crystal & symmetry & system & method & remark & result \\
\hline
SiH2F* dissociation to SiHF* and H* on Mo/Si-terminated t-MoSi2(110) & - & - & rev-vdW-DF2 & this method missed its lab check & reaction barrier measured from the adsorbed reactant 0.34 eV \\
reaction NH* + O* → OH* + N* on N/Ti-terminated TiN(100) & - & - & rev-vdW-DF2 & this method missed its lab check & activation barrier with respect to the separately adsorbed reactants 1.13 eV \\
pre-reaction complex of the gas-phase protolysis IrF6 + (CH3)3CNH2 → Ir((CH3)3CNH)F5 + HF & - & quartet state & r2SCAN-D4//ωB97X-D3(BJ) & not checked against measurements; strong spin-orbit coupling is left out & relative enthalpy ΔH at 298 K (isolated reactants taken as zero) -74.7 kJ/mol \\
Cl-covered GaN(0001) (3 Cl per 4 topmost Ga) & - & - & r2SCAN on r2SCAN+rVV10 geometries & the slab has an unscreened polarization field & surface-normal component of the clamped-ion dielectric tensor at the center of a thin slab 5.4 \\
gas-phase electron-impact dissociative ionization Co(PF3)3 + e⁻ → PF3⁺ + Co(PF3)2 + 2e⁻ & - & - & r2SCAN-D4//ωB97X-D3(BJ) & not checked against measurements; the double hybrid and the other functionals disagree & thermochemical threshold at 0 K 12.82 eV \\
Si(100)-(2×1), with one F on each dimer atom & - & etch step (*Ge)2(*GeF)SiF + HF(g) → (*Ge)2SiF2 + *GeHF (HF breaking the Si-Ge dimer bond; Ge in place of three of the site's Si neighbours), 1.18 nm² cell & HSE06-D3(BJ)//r2SCAN+rVV10 & not checked against measurements & ΔE_ads before reaction (negative if bound) -0.35 eV; ΔE_rxn (separated reactants → product) -1.40 eV \\
the gas-phase dissociative electron attachment e⁻ + [CuF]2 → CuF⁻ + CuF & - & - & CCSD(T)//ωB97X-D3(BJ) & not checked against measurements & thermochemical threshold at 0 K 0.75 eV \\
clean m-HfO2(-111) & - & surface Hf atom (bonded to 6 O, and to N of the adsorbate; 1.1 Å below the adsorbate-free surface's top heavy atom) beside intact adsorbed SiMe2(NMe2)2, adsorption density 0.76 nm⁻² & r2SCAN on r2SCAN+rVV10 geometries & at best metastable, as a reacted form is lower & Bader effective charge of hafnium in the ground state 2.64 e; Hf Bader charge (core-hole state, incl. hole charge) 2.75 e \\
pristine (0001) facet of α-phase Al2O3 & - & Si atom (in C3H9OSi; bonded to O and 2 C, and to O of the surface) of reacted SiMe3(OMe) (split into C3H9OSi (on Al and O) and CH3 (on Al)), adsorption density 0.73 nm⁻² & HSE06 ΔSCF on r2SCAN+rVV10 geometries & its lab check passed, but had no case like this; other products may be lower & silicon 2p3/2 ionisation energy referred to the adsorbate-free surface's vacuum level after calibration against a single measured line 107.27 eV \\
1.56 at.% B-substituted Ge (Fd-3m, impurity density 6.8×10²⁰ cm⁻³) & - & periodic neutral impurities, r2SCAN lattice of the undoped host, spin-orbit coupling neglected, conduction band minimum taken at the L point & TASK on r2SCAN geometries & the same calculation in HSE06 missed its lab check; the band edge that is followed isn't the host's outermost in this method & calculated Δ(EC − EV) on doping for the host-like band edges -0.038 eV \\
pristine W(110) & - & reaction Ru(dmbd)(CO)3 → Ru(dmbd)(CO)2* + CO* (Ru(dmbd)(CO)3 = tricarbonyl(2,3-dimethylbutadiene)ruthenium), cell footprint 1.13 nm², gas pressure set to 10 Pa & transition-state theory on r2SCAN+rVV10 & this method missed its lab check on sticking probabilities; the product can fall back, so it assumes a further step that takes 1 s & base-10 logarithm of the per-site net rate in s⁻¹ at 150 °C, assuming no competing reactions -0.8; base-10 logarithm of the per-site net rate in s⁻¹ at 250 °C, assuming no competing reactions -0.5; base-10 logarithm of the per-site net rate in s⁻¹ at 350 °C, assuming no competing reactions -0.2; base-10 logarithm of the per-site net rate in s⁻¹ at 450 °C, assuming no competing reactions 0.0 \\
amorphous phase of InGaZnO4 (3 K/ps quench) & - & O atom (neighbours Ga at 1.84 Å (which has 4 O), Ga at 1.86 Å (4 O), In at 2.18 Å (5 O)), quenched structure 3, no defects, broadening of 1 eV, energy axis shifted so the ZnO peak matches experiment & r2SCAN with half a core hole & not checked against measurements; a learned potential made the glass & peak photoabsorption cross section in the single-peaked O K-edge spectrum 1.20 Mb \\
a-InGaZnO (In:Ga:Zn = 3:2:1) & - & O atom (bonded to 1 In, 2 Ga and 1 Zn; 3.17 Å from the defect) at an O vacancy holding one H (charge +1; as H on metal; the missing O was bonded to 2 In and 2 Ga; nearest metals In at 2.0 Å, Ga at 2.3 Å, In at 2.3 Å, Ga at 2.4 Å and In at 2.9 Å) & r2SCAN meta-GGA & such values missed their lab check; a learned potential made the glass & C_Q(¹⁷O) 3.45 MHz; EFG tensor asymmetry 0.31 \\
splitting of a free IrBr3 molecule into neutral IrBr2 and Br fragments & - & - & B2GP-PLYP-D3(BJ)//ωB97X-D3(BJ) & not checked against measurements & bond dissociation energy D_0 2.18 eV \\
trigonal Al3Cu2 & #164 & Cu_Al-V_Al pair & r2SCAN + transition-state theory with r2SCAN vibrations & this method missed its lab check on diffusion in compounds; its lowest form is Cu vacancy plus 2 × Cu on Al's site; a lower path may exist & log10(D_defect,c / cm² s⁻¹) at 300 °C -12.2 \\
Nb-for-Ta substitution at a (11-20)-plane 180° domain wall in the R3c phase of LiTaO3 & - & Y-type wall, q = 0, defect at (0.5, 0.5, 0.5) in the rhombohedral cell of the paraelectric parent, 81 Å² of wall per defect & r2SCAN+rVV10 & - & distance from Nb to its nearest bonded neighbor at the lowest-energy domain-wall site 1.89 angstrom; net Bader charge of Nb at its preferred position at the wall 2.90 e; min. Nb bond length (preferred domain) 1.90 angstrom; Bader atomic charge of Nb in the domain where it is most stable 2.90 e \\
pristine Cu(111) & - & reaction Ru(chd)(CO)3 → Ru(chd)(CO)2* + CO* (Ru(chd)(CO)3 = tricarbonyl(1,3-cyclohexadiene)ruthenium), supercell area of 0.88 nm² & RPBE//r2SCAN+rVV10 & not checked against measurements & ΔE_rxn (separated reactants → adsorbed products) 0.94 eV \\
trigonal Tl9Pd13 & #164 & after r2SCAN structural relaxation & r2SCAN + spin-orbit coupling + Boltzmann transport with a constant relaxation time & the same calculation in r2SCAN missed its lab check on Hall coefficients for a constant mean free path; a component's sign depends on the scattering that is assumed & ordinary Hall effect (OHE) coefficient in a weak a-axis magnetic field at 295 K (negative for electrons) -3.05 ×10⁻¹⁰ m³/C; RH (ordinary, B → 0, B ∥ c, T = 295 K, negative if electron-like) -0.516 ×10⁻¹⁰ m³/C; direction-averaged ordinary low-field Hall coefficient RH at 295 K (negative for electrons) -2.20 ×10⁻¹⁰ m³/C \\
wurtzite ZnO & P63mc & Na on Zn's site next to interstitial H, charge 0, atom: O with 1 H at 0.98 Å, 3 Zn at 2.10 to 2.11 Å and 1 Na at 2.27 Å, 1.0 Å from the defect & PBEsol ΔSCF on r2SCAN geometries & such values missed their lab check & binding-energy shift of the O 1s photoemission peak from its position in the defect-free material 1.65 eV \\
cubic Pt2Y & #227 & after r2SCAN structural relaxation & r2SCAN meta-GGA & - & product of bulk resistivity and electron mean free path, ρ₀λ, for constant mean free path 17.8 ×10⁻¹⁶ Ω m² \\
dissociation of adsorbed CH3CH2CH3 into adsorbed CH3CH2CH2 and H on Mo(111) & - & - & harmonic transition-state theory on r2SCAN+rVV10//rev-vdW-DF2 & the same calculation in rev-vdW-DF2 missed its lab check on barriers & log10(k1/s⁻¹), forward step, T = 200 °C 7.6; log10(k1/s⁻¹), forward step, T = 300 °C 8.4; log10(k1/s⁻¹), forward step, T = 400 °C 9.0; lg(k_rev/s⁻¹) at 300 °C, site-normalised, unit coverages 3.2; log10 of the reactive sticking coefficient at 300 °C -2.7 \\
Ruddlesden-Popper Sr4Ti3O10 & - & stress-free, space group Cmce, the ideal Ruddlesden-Popper cell's axes a ≤ b & PBEsol on r2SCAN+rVV10 geometries & this method missed its lab check; its symmetry isn't settled & aa component of the electronic dielectric tensor 5.75; high-frequency dielectric constant along b 5.75; optical dielectric constant along the c axis 5.51 \\
t-Hf0.5Zr0.5O2 (112) slab in vacuum (P42/nmc, 8 cation layers) & - & indexed on a 3.6 × 3.6 × 5.2 Å cell, Hf and Zr in alternate planes, with 1 × (3 O replaced by 2 N) on each face per 37 Å² cell & PBEsol on r2SCAN+rVV10 geometries & not checked against measurements & energy of the uncleaved crystal above the bulk monoclinic phase (space group P21/c) 106.6 meV per cation \\
amorphous Si3N4 with surface densities of 4.3 NH2 and 4.3 NH per nm² & - & reaction N-H* + MoO2Cl2 → N-MoO2Cl* + HCl at a full inhibitor layer of trichloro(propyl)silane (bound by Si(nPr)Cl3 + H* → SiC3H7Cl2* + HCl; 2.6 per nm²), cell footprint 1.16 nm², gas pressure set to 10 Pa & transition-state theory on r2SCAN+rVV10 & not checked against measurements; from a constrained structure, not a true saddle; its edge-sharing tetrahedra may be unusually reactive; one patch of a glass that a learned potential made; the products lie above the transition state; the slab has a lower form; with estimated vibrations & Arrhenius activation energy of the reaction from the adsorbed state at 400 °C 0.93 eV; log10(A / s⁻¹) for the reaction from the adsorbed state at 400 °C 12.4; log10[k(400 °C)/s⁻¹] for the adsorbed precursor state reacting 5.4; base-10 logarithm of the reactive sticking coefficient, 400 °C -8.0 \\